Relaxed structures from a DFT study of Pd on Ta's site in Ta2O5 (C2/c)

They can include metastable forms and reference structures, such as a clean host or a free molecule. Learned potentials proposed many of the starting structures, and made any amorphous part.

A periodic cell (O50PdTa19, charge -4, atomic moments summing to 1 μB), relaxed in r2SCAN with forces of up to 0.17 eV/Å left:
70
Lattice="6.4114 -7.3006 0.0282 -7.7548 -2.4335 5.341 -5.068 -7.3006 -5.3974" pbc="T T T"
Ta -0.69 -13.449 -4.123
O -5.594 -7.057 -4.049
Ta -3.626 -11.013 -3.91
Pd -3.586 -6.141 -3.867
O -1.759 -10.088 -3.396
O -1.815 -14.947 -3.336
O 2.043 -11.68 -2.853
O -4.277 -9.453 -2.833
O -7.146 -9.981 -2.567
O -0.712 -12.445 -2.509
O -0.77 -7.57 -2.539
O -3.245 -11.786 -2.039
O 3.166 -9.335 -1.967
O -3.261 -6.963 -1.816
Ta -1.422 -10.982 -1.462
Ta -7.841 -8.482 -1.456
Ta -1.478 -6.054 -1.467
O -6.075 -12.589 -1.382
Ta 2.101 -10.916 -1.27
O 0.317 -10.174 -1.313
Ta -4.281 -8.489 -1.263
O -6.069 -7.787 -1.321
O 0.342 -5.374 -1.287
Ta -4.36 -13.482 -1.185
Ta 2.107 -6.042 -1.219
O -8.809 -11.857 -0.766
O -2.416 -14.237 -0.664
O -2.443 -9.382 -0.682
O 3.957 -6.933 -0.672
O -2.449 -4.493 -0.681
O -5.016 -14.896 -0.335
O -4.938 -9.992 -0.123
O 1.474 -7.593 -0.144
O -4.943 -5.12 -0.148
O 1.45 -2.727 -0.113
O -7.82 -14.337 0.118
O -7.805 -9.454 0.109
O -1.427 -2.173 0.121
O -1.394 -11.848 0.158
O -1.396 -7.014 0.159
O -10.234 -10.224 0.559
O -3.933 -12.513 0.686
O -3.942 -7.644 0.719
O 2.411 -5.203 0.672
O -3.925 -2.745 0.746
Ta -8.551 -10.959 1.214
Ta -2.09 -8.519 1.212
Ta -8.504 -6.074 1.237
O -6.719 -11.655 1.29
O -6.71 -6.781 1.318
O -0.346 -4.353 1.349
Ta -2.132 -3.642 1.252
Ta -4.971 -10.968 1.443
O -0.323 -9.241 1.372
Ta -4.956 -6.064 1.44
Ta 1.447 -8.493 1.475
O -3.107 -10.051 2.004
O -3.083 -5.213 1.986
O -9.313 -7.551 2.087
O -5.639 -9.457 2.539
O 0.789 -6.977 2.501
O -5.584 -4.606 2.559
O -2.095 -7.569 2.809
O -8.479 -5.059 2.793
O -4.606 -6.962 3.364
O -4.608 -2.079 3.375
Ta -2.76 -10.9 3.94
Ta -2.731 -6.08 3.947
O -0.984 -10.211 4.026
Ta -5.631 -3.622 4.184

A periodic cell (O50PdTa19, charge -5), relaxed in r2SCAN with forces of up to 0.28 eV/Å left:
70
Lattice="6.4114 -7.3006 0.0282 -7.7548 -2.4335 5.341 -5.068 -7.3006 -5.3974" pbc="T T T"
O 0.597 -14.812 -4.836
Ta -0.646 -13.48 -4.233
Ta -3.598 -11.025 -3.923
Pd -4.601 -6.193 -3.883
O -1.764 -14.94 -3.362
O -1.729 -10.093 -3.412
O -4.264 -9.458 -2.873
O 2.127 -11.808 -2.761
O -0.718 -12.491 -2.557
O -7.122 -9.98 -2.596
O -0.728 -7.583 -2.539
O -3.229 -11.787 -2.067
O 3.182 -9.314 -1.958
O -3.225 -7.009 -1.826
Ta -1.388 -11.044 -1.509
Ta -7.828 -8.468 -1.463
Ta -1.541 -6.066 -1.523
O -6.049 -12.624 -1.366
Ta 2.141 -10.883 -1.266
O 0.338 -10.192 -1.347
Ta -4.253 -8.51 -1.291
O -6.042 -7.796 -1.347
Ta 2.051 -6.003 -1.266
O 0.29 -5.346 -1.264
Ta -4.33 -13.533 -1.144
O -8.761 -11.845 -0.78
O 3.819 -6.897 -0.765
O -2.372 -14.231 -0.673
O -2.427 -9.414 -0.691
O -2.508 -4.576 -0.658
O -4.921 -14.965 -0.332
O 1.443 -7.568 -0.152
O -4.91 -9.999 -0.125
O -4.979 -5.096 -0.144
O 1.468 -2.726 -0.13
O -1.432 -2.408 -0.018
O -7.867 -14.325 0.06
O -1.396 -11.873 0.136
O -7.77 -9.453 0.094
O -1.395 -7.02 0.15
O -10.216 -10.223 0.563
O -3.927 -12.505 0.691
O -3.941 -7.647 0.7
O 2.474 -5.212 0.666
O -3.917 -2.748 0.739
Ta -8.546 -10.934 1.204
Ta -2.062 -8.522 1.176
Ta -2.097 -3.676 1.242
O -6.692 -11.652 1.297
O -0.293 -9.237 1.32
O -6.724 -6.77 1.344
Ta -8.521 -6.032 1.305
Ta -4.964 -6.073 1.408
O -0.311 -4.391 1.376
Ta -4.945 -10.941 1.472
Ta 1.463 -8.473 1.455
O -3.103 -10.033 2.049
O -3.064 -5.25 1.968
O -9.338 -7.544 2.088
O -5.696 -9.423 2.497
O 0.821 -6.978 2.503
O -5.51 -4.608 2.553
O -2.077 -7.591 2.799
O -8.47 -4.999 2.807
O -4.625 -6.957 3.342
O -4.56 -2.07 3.355
O -0.862 -10.209 3.798
Ta -2.711 -6.07 3.888
Ta -2.678 -10.772 4.077
Ta -5.577 -3.61 4.177

A periodic cell (O50PdTa19, charge -5), relaxed in r2SCAN with forces of up to 0.26 eV/Å left:
70
Lattice="6.4114 -7.3006 0.0282 -7.7548 -2.4335 5.341 -5.068 -7.3006 -5.3974" pbc="T T T"
O 0.583 -14.818 -4.832
Ta -0.653 -13.496 -4.235
Ta -3.618 -11.049 -3.914
Pd -4.623 -6.333 -3.709
O -1.782 -14.951 -3.358
O -1.755 -10.103 -3.409
O -4.301 -9.488 -2.869
O 2.11 -11.836 -2.739
O -0.73 -12.499 -2.561
O -7.139 -9.995 -2.592
O -0.728 -7.587 -2.54
O -3.245 -11.805 -2.068
O 3.164 -9.328 -1.962
O -3.213 -7.029 -1.856
Ta -1.418 -11.062 -1.51
Ta -7.853 -8.49 -1.459
Ta -1.537 -6.064 -1.51
O -6.064 -12.631 -1.373
O 0.312 -10.201 -1.351
Ta 2.115 -10.881 -1.264
Ta -4.278 -8.499 -1.312
O -6.079 -7.804 -1.32
Ta 2.047 -6.021 -1.266
O 0.285 -5.354 -1.262
Ta -4.368 -13.578 -1.115
O -8.778 -11.877 -0.777
O 3.806 -6.921 -0.766
O -2.416 -14.262 -0.655
O -2.451 -9.424 -0.697
O -2.521 -4.59 -0.656
O -5.022 -14.981 -0.314
O -4.928 -10.003 -0.132
O 1.428 -7.58 -0.145
O -4.998 -5.098 -0.136
O 1.446 -2.74 -0.12
O -1.452 -2.418 -0.01
O -7.855 -14.359 0.063
O -1.416 -11.888 0.135
O -7.782 -9.478 0.095
O -1.412 -7.033 0.146
O -10.222 -10.235 0.56
O -3.948 -12.524 0.691
O -3.958 -7.653 0.684
O 2.464 -5.229 0.666
O -3.934 -2.762 0.744
Ta -8.558 -10.948 1.215
Ta -2.082 -8.546 1.167
Ta -2.116 -3.692 1.247
O -6.705 -11.67 1.296
O -0.312 -9.251 1.314
O -6.741 -6.783 1.344
Ta -8.537 -6.049 1.305
Ta -4.979 -6.086 1.407
O -0.332 -4.413 1.369
Ta -4.96 -10.947 1.456
Ta 1.446 -8.487 1.462
O -3.119 -10.05 2.042
O -3.081 -5.265 1.972
O -9.352 -7.557 2.088
O -5.708 -9.436 2.496
O 0.799 -7.009 2.525
O -5.527 -4.629 2.559
O -2.099 -7.605 2.785
O -8.491 -5.018 2.81
O -4.634 -6.975 3.344
O -4.58 -2.092 3.358
O -0.88 -10.23 3.797
Ta -2.721 -6.091 3.892
Ta -2.693 -10.797 4.074
Ta -5.596 -3.633 4.186

A periodic cell (O50PdTa19, charge -4, atomic moments summing to 1 μB), relaxed in r2SCAN with forces of up to 0.17 eV/Å left:
70
Lattice="6.4114 -7.3006 0.0282 -7.7548 -2.4335 5.341 -5.068 -7.3006 -5.3974" pbc="T T T"
O 0.607 -14.728 -4.755
Ta -0.713 -13.469 -4.233
Ta -3.615 -11.038 -3.919
Pd -4.461 -6.115 -3.891
O -1.802 -14.946 -3.368
O -1.747 -10.127 -3.409
O -4.28 -9.496 -2.856
O 2.213 -11.749 -2.769
O -0.689 -12.522 -2.568
O -7.149 -10.002 -2.592
O -0.774 -7.612 -2.538
O -3.238 -11.841 -2.058
O 3.171 -9.307 -1.93
O -3.309 -7.014 -1.863
Ta -1.413 -11.06 -1.495
Ta -7.851 -8.5 -1.461
Ta -1.574 -6.092 -1.521
O -6.062 -12.62 -1.388
O 0.322 -10.23 -1.351
O -6.054 -7.81 -1.412
Ta -4.277 -8.55 -1.265
Ta 2.024 -6.024 -1.275
O 0.258 -5.383 -1.275
Ta 2.136 -10.874 -1.236
Ta -4.359 -13.549 -1.135
O -8.779 -11.874 -0.779
O 3.805 -6.922 -0.757
O -2.437 -14.279 -0.659
O -2.443 -9.451 -0.696
O -2.5 -4.574 -0.647
O -5.097 -14.912 -0.269
O -4.978 -5.12 -0.155
O -4.941 -10.024 -0.109
O 1.418 -7.58 -0.142
O 1.457 -2.756 -0.127
O -1.438 -2.365 0.032
O -7.868 -14.348 0.065
O -1.406 -11.915 0.127
O -7.771 -9.475 0.094
O -1.443 -7.053 0.132
O -10.225 -10.237 0.548
O -3.939 -12.522 0.693
O -3.965 -7.678 0.695
O 2.465 -5.248 0.675
O -3.931 -2.767 0.735
Ta -8.565 -10.96 1.205
Ta -2.083 -8.556 1.191
Ta -2.102 -3.701 1.248
O -6.715 -11.68 1.306
O -0.315 -9.264 1.319
O -6.741 -6.792 1.332
Ta -8.54 -6.06 1.318
Ta -4.979 -6.095 1.401
O -0.322 -4.415 1.368
Ta -4.968 -10.975 1.485
Ta 1.442 -8.499 1.455
O -3.082 -5.268 1.97
O -3.12 -10.056 2.05
O -9.359 -7.576 2.082
O -5.718 -9.449 2.501
O 0.779 -7.035 2.545
O -5.536 -4.632 2.545
O -2.09 -7.608 2.796
O -8.501 -5.021 2.819
O -4.638 -6.979 3.344
O -4.577 -2.097 3.358
O -0.883 -10.221 3.833
Ta -2.721 -6.085 3.884
Ta -2.695 -10.789 4.085
Ta -5.592 -3.642 4.17

A periodic cell (O120PdTa47, charge -3, atomic moments summing to 1.9 μB), relaxed in r2SCAN:
168
Lattice="-12.8228 0 -0.0563 -3.7247 7.3006 -10.7666 -3.7247 -7.3006 -10.7666" pbc="T T T"
O -7.919 0.329 -20.215
O -10.623 -0.362 -19.524
O -13.131 0.25 -18.991
O -15.999 -0.292 -18.728
O -12.089 -2.105 -18.18
O -18.482 0.317 -18.022
Ta -10.254 -1.184 -17.618
Ta -16.695 1.226 -17.634
O -8.478 -0.501 -17.489
O -14.887 1.912 -17.478
Ta -6.699 -1.199 -17.416
Ta -13.126 1.223 -17.412
O -17.667 -2.111 -16.873
O -11.252 0.342 -16.859
O -17.676 2.791 -16.866
O -7.352 -2.718 -16.292
O -13.743 -0.291 -16.298
O -7.356 2.16 -16.278
O -10.257 -2.175 -16.049
O -16.644 0.267 -16.02
O -10.247 2.696 -16.016
O -12.752 -2.808 -15.506
O -12.754 2.082 -15.484
O -6.359 -0.374 -15.429
Ta -10.894 -3.673 -14.924
O -15.551 -1.961 -14.852
Ta -17.317 -1.225 -14.948
Ta -10.92 1.193 -14.916
Ta -17.344 3.637 -14.932
O -9.123 -4.386 -14.834
O -9.137 0.485 -14.822
O -15.561 2.93 -14.828
Ta -7.345 -3.67 -14.718
Ta -13.77 -1.28 -14.72
Ta -7.365 1.185 -14.725
Ta -13.79 3.642 -14.734
O -11.928 -0.347 -14.197
O -11.904 4.489 -14.182
O -5.523 -2.786 -14.145
O -5.516 2.076 -14.136
O -14.396 -4.555 -13.726
O -8.036 -2.173 -13.61
O -14.457 0.259 -13.637
O -8.021 2.695 -13.598
O -14.393 5.118 -13.623
O -17.33 -5.13 -13.38
O -10.883 -2.717 -13.355
O -17.332 -0.284 -13.357
O -17.336 4.595 -13.355
O -10.903 2.138 -13.336
O -7.021 -4.525 -12.785
O -13.383 -2.062 -12.841
O -7.022 0.342 -12.765
O -13.415 2.751 -12.805
O -7.018 5.215 -12.765
Ta -11.586 -6.073 -12.229
O -9.815 -5.356 -12.163
Ta -5.167 -3.618 -12.193
O -16.247 -2.873 -12.181
Ta -11.635 -1.236 -12.238
O -9.823 -0.498 -12.167
Ta -5.179 1.218 -12.2
O -16.224 1.923 -12.154
Ta -11.571 3.65 -12.227
Ta -5.173 6.109 -12.187
Ta -14.443 1.22 -12.07
O -9.795 4.36 -12.136
Ta -8.042 -6.054 -12.03
Ta -14.533 -3.778 -12.002
Ta -8.073 -1.2 -12.041
Ta -8.022 3.666 -12.032
Ta -14.441 6.132 -12.028
O -12.581 -4.53 -11.48
O -6.196 -2.085 -11.455
O -12.607 0.345 -11.488
O -6.19 2.768 -11.458
O -12.563 5.167 -11.528
O -15.185 -5.203 -11.159
O -15.126 4.548 -10.99
O -8.709 -2.685 -10.912
O -15.105 -0.277 -10.94
O -8.699 2.154 -10.923
O -8.709 7.028 -10.93
O -11.545 -7.037 -10.663
O -11.572 -2.147 -10.656
O -11.572 2.684 -10.652
O -5.187 -4.597 -10.634
O -5.179 0.267 -10.622
O -5.178 5.111 -10.638
O -13.999 6.795 -10.215
O -7.748 -5.2 -10.132
O -14.106 -2.805 -10.133
O -7.69 -0.348 -10.096
O -14.092 2.077 -10.118
O -7.685 4.511 -10.092
Ta -5.775 -6.151 -9.532
O -10.475 -4.367 -9.454
Ta -12.264 -3.688 -9.538
Ta -5.854 -1.252 -9.524
Ta -12.255 1.189 -9.546
Ta -5.847 3.626 -9.512
O -10.474 5.34 -9.474
Ta -12.284 6.073 -9.55
Ta -8.702 -3.69 -9.351
O -4.072 -1.937 -9.424
Ta -15.109 -1.262 -9.378
O -10.477 0.481 -9.446
Ta -8.705 1.19 -9.352
O -4.07 2.917 -9.415
Ta -15.115 3.633 -9.399
Ta -8.726 6.069 -9.353
Pd -15.073 -6.151 -9.304
O -6.864 -2.781 -8.775
O -13.276 -0.347 -8.81
O -6.86 2.078 -8.781
O -13.263 4.483 -8.804
O -13.139 -5.17 -8.716
O -9.368 2.7 -8.255
O -3.045 -4.503 -8.222
O -9.372 -2.156 -8.235
O -2.962 0.259 -8.216
O -2.939 5.127 -8.222
O -12.236 -2.664 -7.985
O -5.85 -0.275 -7.956
O -12.255 2.143 -7.969
O -5.848 -5.141 -7.929
O -5.841 4.59 -7.946
O -8.386 -4.533 -7.413
O -14.753 -2.067 -7.438
O -8.352 0.345 -7.413
O -14.766 2.764 -7.436
Ta -12.911 -1.208 -6.858
Ta -12.934 3.661 -6.863
Ta -6.489 -3.675 -6.847
Ta -6.511 1.22 -6.831
O -11.151 4.358 -6.769
Ta -2.968 -3.646 -6.678
O -4.76 -2.904 -6.697
Ta -9.36 -1.215 -6.659
O -11.141 -0.49 -6.747
O -4.734 1.929 -6.743
Ta -9.374 3.656 -6.673
Ta -2.956 1.22 -6.645
O -7.542 -2.097 -6.093
O -13.942 0.345 -6.119
O -7.524 2.767 -6.108
O -10.056 -2.71 -5.552
O -10.029 2.13 -5.602
O -3.629 -0.274 -5.527
O -12.923 -2.165 -5.28
O -6.503 0.257 -5.267
O -12.924 2.69 -5.295
O -9.014 -0.351 -4.721
O -2.614 2.079 -4.699
O -2.61 -2.765 -4.64
Ta -7.204 -1.253 -4.153
Ta -13.597 1.191 -4.172
O -11.819 0.492 -4.077
O -5.414 -1.943 -4.042
Ta -10.05 1.231 -3.983
Ta -3.645 -1.238 -3.95
O -1.79 -0.346 -3.367
O -8.179 2.075 -3.427
O -4.299 0.266 -2.837
O -7.194 -0.285 -2.583
O -9.693 0.351 -2.061
O -12.495 -0.507 -1.428
O -2.486 0.342 -0.7

A periodic cell (O120PdTa47, charge -1), relaxed in r2SCAN with forces of up to 0.21 eV/Å left:
168
Lattice="-12.8228 0 -0.0563 -3.7247 7.3006 -10.7666 -3.7247 -7.3006 -10.7666" pbc="T T T"
O -17.794 -0.366 -20.917
O -7.727 0.492 -20.199
O -10.56 -0.353 -19.544
O -13.088 0.264 -18.99
O -15.987 -0.271 -18.726
O -12.078 -2.093 -18.178
O -18.495 0.365 -18.173
Ta -10.246 -1.195 -17.606
Ta -16.642 1.237 -17.611
O -8.469 -0.493 -17.505
O -14.869 1.939 -17.519
Ta -6.698 -1.2 -17.424
Ta -13.093 1.222 -17.415
O -17.671 -2.084 -16.893
O -17.663 2.781 -16.885
O -11.256 0.341 -16.846
O -7.355 -2.703 -16.298
O -13.76 -0.279 -16.291
O -7.355 2.159 -16.295
O -10.243 -2.171 -16.037
O -16.657 0.267 -16.048
O -10.24 2.692 -16.02
O -12.751 -2.794 -15.496
O -6.344 -0.349 -15.473
O -12.754 2.091 -15.476
Ta -10.908 -3.674 -14.917
O -15.557 -1.954 -14.853
Ta -17.329 -1.244 -14.942
Ta -10.92 1.198 -14.897
Ta -17.328 3.628 -14.942
O -9.131 -4.384 -14.831
O -9.14 0.49 -14.812
O -15.551 2.926 -14.838
Ta -7.358 -3.675 -14.73
Ta -13.777 -1.271 -14.721
Ta -7.364 1.194 -14.73
Ta -13.78 3.65 -14.731
O -5.522 -2.784 -14.153
O -11.935 -0.354 -14.165
O -11.922 4.516 -14.164
O -5.521 2.082 -14.146
O -14.434 -4.616 -13.641
O -8.032 -2.174 -13.613
O -14.446 0.253 -13.627
O -8.029 2.699 -13.607
O -14.422 5.138 -13.605
O -17.325 -5.136 -13.379
O -17.332 -0.275 -13.374
O -17.331 4.59 -13.371
O -10.905 -2.716 -13.345
O -10.916 2.163 -13.329
O -7.01 -4.524 -12.79
O -13.426 -2.123 -12.795
O -7.021 0.338 -12.78
O -13.424 2.773 -12.796
O -7.012 5.207 -12.781
Ta -11.567 -6.07 -12.229
Ta -5.168 -3.63 -12.198
O -16.226 -2.921 -12.17
Ta -11.62 -1.229 -12.233
Ta -5.178 1.226 -12.201
O -16.223 1.931 -12.161
Ta -11.589 3.676 -12.216
Ta -5.173 6.096 -12.201
O -9.789 -5.363 -12.142
O -9.827 -0.517 -12.141
Ta -14.444 1.227 -12.066
O -9.807 4.372 -12.128
Ta -8.013 -6.061 -12.025
Ta -14.492 -3.75 -11.991
Ta -8.05 -1.208 -12.043
Ta -8.032 3.667 -12.038
Ta -14.456 6.148 -12.034
O -12.564 -4.528 -11.48
O -6.193 -2.089 -11.463
O -12.604 0.338 -11.484
O -6.19 2.775 -11.461
O -12.601 5.213 -11.479
O -15.12 -5.173 -10.968
O -15.117 4.596 -10.959
O -8.697 -2.711 -10.921
O -15.11 -0.273 -10.947
O -8.699 2.157 -10.927
O -8.687 7.029 -10.926
O -11.552 -7.03 -10.661
O -11.585 2.7 -10.652
O -5.169 -4.595 -10.633
O -11.574 -2.162 -10.641
O -5.178 0.263 -10.632
O -5.172 5.131 -10.631
O -7.67 -5.216 -10.104
O -14.088 -2.788 -10.113
O -7.688 -0.354 -10.098
O -14.096 2.083 -10.122
O -7.684 4.517 -10.094
Ta -12.237 -3.668 -9.555
Ta -5.722 -6.14 -9.519
Ta -5.845 -1.249 -9.52
Ta -12.254 1.191 -9.543
Ta -5.843 3.629 -9.514
O -10.479 5.382 -9.452
Ta -12.278 6.09 -9.543
O -10.467 -4.384 -9.445
Ta -8.679 -3.701 -9.361
O -4.066 -1.945 -9.424
Ta -15.109 -1.249 -9.384
O -10.478 0.487 -9.449
Ta -8.701 1.191 -9.357
O -4.065 2.924 -9.424
Ta -15.11 3.633 -9.395
Ta -8.7 6.073 -9.353
Pd -14.996 -6.08 -9.254
O -13.232 -5.22 -8.796
O -6.853 -2.789 -8.777
O -13.269 -0.353 -8.805
O -6.859 2.08 -8.782
O -13.271 4.516 -8.803
O -2.962 -4.584 -8.24
O -9.357 -2.182 -8.236
O -2.954 0.261 -8.214
O -9.369 2.698 -8.246
O -2.962 5.133 -8.219
O -12.252 -2.712 -7.971
O -5.845 -0.274 -7.955
O -12.258 2.16 -7.974
O -5.829 -5.144 -7.948
O -5.842 4.588 -7.942
O -8.354 -4.537 -7.403
O -14.762 -2.087 -7.439
O -8.352 0.34 -7.415
O -14.768 2.778 -7.441
Ta -12.918 -1.21 -6.86
Ta -12.927 3.67 -6.864
Ta -6.501 -3.665 -6.839
O -11.142 -0.505 -6.769
Ta -6.512 1.227 -6.834
O -11.149 4.37 -6.768
Ta -2.958 -3.649 -6.668
O -4.733 -2.935 -6.742
Ta -9.361 -1.215 -6.673
O -4.735 1.933 -6.744
Ta -9.375 3.662 -6.673
Ta -2.956 1.231 -6.649
O -7.525 -2.103 -6.093
O -13.94 0.341 -6.123
O -7.528 2.774 -6.1
O -10.036 2.156 -5.566
O -10.044 -2.703 -5.544
O -3.63 -0.271 -5.53
O -12.926 -2.167 -5.285
O -6.509 0.261 -5.267
O -12.933 2.7 -5.295
O -2.617 -2.787 -4.709
O -9.019 -0.35 -4.727
O -2.616 2.082 -4.703
Ta -13.594 1.193 -4.177
O -5.407 -1.945 -4.055
Ta -7.19 -1.243 -4.15
O -11.819 0.487 -4.09
Ta -3.634 -1.238 -3.962
Ta -10.045 1.205 -3.982
O -1.788 -0.354 -3.384
O -8.192 2.082 -3.416
O -4.284 0.26 -2.832
O -7.174 -0.274 -2.583
O -9.681 0.345 -2.05
O -12.503 -0.487 -1.425
O -2.444 0.343 -0.689

A periodic cell (O120PdTa47, charge +1, atomic moments summing to 1.7 μB), relaxed in r2SCAN with forces of up to 0.12 eV/Å left:
168
Lattice="-12.8228 0 -0.0563 -3.7247 7.3006 -10.7666 -3.7247 -7.3006 -10.7666" pbc="T T T"
O -17.827 -0.306 -20.884
O -7.725 0.485 -20.166
O -10.552 -0.357 -19.546
O -13.077 0.275 -19.025
O -15.978 -0.277 -18.736
O -12.069 -2.086 -18.175
O -18.493 0.384 -18.185
Ta -10.231 -1.203 -17.594
Ta -16.615 1.239 -17.612
O -8.463 -0.49 -17.493
Ta -13.07 1.241 -17.459
O -14.85 1.953 -17.544
Ta -6.694 -1.205 -17.408
O -17.665 -2.083 -16.891
O -11.25 0.343 -16.863
O -17.652 2.78 -16.893
O -13.767 -0.267 -16.353
O -7.355 -2.705 -16.299
O -7.346 2.16 -16.308
O -16.642 0.265 -16.054
O -10.235 -2.167 -16.02
O -10.235 2.703 -16.035
O -12.75 -2.774 -15.492
O -6.329 -0.343 -15.475
O -12.744 2.079 -15.503
Ta -10.908 -3.664 -14.915
Ta -17.32 -1.24 -14.936
Ta -10.895 1.207 -14.917
O -15.544 2.916 -14.864
Ta -17.318 3.63 -14.949
O -9.135 -4.375 -14.808
O -15.539 -1.939 -14.846
Ta -13.767 -1.216 -14.786
O -9.127 0.493 -14.819
Ta -13.764 3.612 -14.777
Ta -7.357 -3.67 -14.726
Ta -7.35 1.202 -14.734
O -11.921 -0.345 -14.178
O -5.512 2.086 -14.153
O -11.939 4.525 -14.177
O -5.509 -2.784 -14.146
O -14.43 0.276 -13.652
O -14.461 5.121 -13.669
O -14.436 -4.603 -13.618
O -8.017 -2.163 -13.616
O -8.023 2.703 -13.618
O -17.326 -5.141 -13.373
O -17.316 -0.271 -13.37
O -17.327 4.591 -13.379
O -10.92 -2.698 -13.343
O -10.918 2.172 -13.347
O -7.007 -4.52 -12.779
O -13.427 -2.07 -12.82
O -7.002 0.346 -12.788
O -13.427 2.786 -12.814
O -7.011 5.208 -12.788
Ta -11.579 -6.086 -12.257
Ta -5.174 -3.643 -12.196
Ta -11.553 -1.168 -12.246
Ta -5.166 1.238 -12.201
O -16.211 1.946 -12.167
Ta -11.589 3.679 -12.231
Ta -5.178 6.091 -12.203
O -9.819 -5.381 -12.108
Ta -14.395 -3.57 -12.086
O -16.202 -2.97 -12.126
O -9.79 -0.48 -12.134
Ta -14.438 1.236 -12.08
O -9.808 4.372 -12.137
Ta -14.462 6.098 -12.128
Ta -8.013 -6.067 -12.025
Ta -8.01 -1.199 -12.045
Ta -8.031 3.664 -12.047
O -12.68 -4.568 -11.471
O -6.177 -2.09 -11.462
O -12.59 0.353 -11.496
O -6.185 2.778 -11.464
O -12.611 5.226 -11.473
O -15.133 -5.264 -10.982
O -15.096 -0.272 -10.96
O -8.689 -2.7 -10.937
O -8.695 2.165 -10.927
O -15.096 4.674 -10.912
O -8.695 7.026 -10.93
O -11.598 -2.176 -10.69
O -11.587 2.711 -10.662
O -11.693 -7.035 -10.644
O -5.131 -4.612 -10.631
O -5.169 0.272 -10.633
O -5.167 5.133 -10.631
O -7.656 -5.209 -10.105
O -14.107 -2.8 -10.128
O -7.676 -0.345 -10.099
O -14.097 2.101 -10.133
O -7.669 4.518 -10.1
Ta -12.242 -3.65 -9.55
Ta -5.732 -6.134 -9.513
O -10.472 -4.368 -9.471
Ta -5.837 -1.228 -9.512
O -10.476 0.496 -9.454
Ta -12.247 1.203 -9.546
Ta -5.839 3.628 -9.515
Ta -12.192 6.017 -9.513
Ta -8.679 -3.683 -9.375
O -4.061 -1.934 -9.422
Ta -15.112 -1.23 -9.384
Ta -8.695 1.198 -9.359
O -4.056 2.927 -9.433
Ta -15.11 3.627 -9.376
O -10.435 5.348 -9.437
Ta -8.647 6.077 -9.355
Pd -15.008 -6.077 -9.234
O -13.244 -5.214 -8.788
O -6.851 -2.777 -8.783
O -13.266 -0.343 -8.814
O -6.856 2.088 -8.775
O -13.263 4.523 -8.802
O -2.966 -4.582 -8.258
O -9.358 -2.171 -8.251
O -2.954 0.273 -8.217
O -9.365 2.702 -8.242
O -2.953 5.143 -8.211
O -5.824 -5.132 -7.952
O -12.246 -2.698 -7.98
O -12.26 2.171 -7.977
O -5.84 -0.266 -7.94
O -5.837 4.591 -7.943
O -8.34 -4.519 -7.421
O -14.755 -2.088 -7.448
O -8.35 0.346 -7.413
O -14.768 2.789 -7.445
Ta -12.92 -1.191 -6.859
Ta -6.492 -3.639 -6.847
O -11.141 -0.496 -6.772
Ta -6.513 1.234 -6.828
Ta -12.921 3.667 -6.846
O -11.146 4.378 -6.769
Ta -2.946 -3.64 -6.657
O -4.72 -2.926 -6.747
Ta -9.364 -1.207 -6.687
O -4.737 1.944 -6.737
Ta -9.367 3.673 -6.678
Ta -2.963 1.237 -6.645
O -7.521 -2.087 -6.09
O -13.941 0.35 -6.126
O -7.533 2.779 -6.084
O -10.033 -2.709 -5.567
O -10.045 2.177 -5.556
O -3.632 -0.265 -5.531
O -12.925 -2.161 -5.294
O -6.519 0.275 -5.252
O -12.927 2.703 -5.283
O -2.617 -2.785 -4.724
O -9.029 -0.34 -4.728
O -2.615 2.088 -4.701
Ta -7.189 -1.244 -4.162
Ta -13.602 1.192 -4.173
O -5.413 -1.937 -4.053
O -11.823 0.49 -4.089
Ta -3.633 -1.236 -3.965
Ta -10.054 1.201 -3.997
O -1.797 -0.353 -3.387
O -8.206 2.086 -3.385
O -4.292 0.268 -2.833
O -7.198 -0.284 -2.566
O -9.714 0.337 -2.052
O -12.504 -0.497 -1.435
O -2.455 0.345 -0.688
